DFT results

[r2SCAN on r2SCAN+rVV10 geometries] bare α-quartz SiO2(0001), closed by siloxane bridges, surface O atom (bonded to 2 Si; 2.2 Å below the surface's top heavy atom; one of 14 alike): ground-state partial charge on O from Bader analysis = -1.62 e, final-state partial charge on O from Bader analysis, including the charge of the core hole = -0.91 e, spread of initial-state O 1s binding-energy shifts over like sites (maximum minus minimum) = 0.10 eV